Simulation summary

TiNi (P-6m2), on the lattice of TiCu; WC; electronic DOS in a window of about ±0.2 eV centered on the Fermi energy 1.730 states/eV per atom; mean magnitude of the group velocity on the Fermi surface 2.307 10⁵ m/s; largest local spin magnetic moment μ$_{spin}$ 0.000 Bohr magnetons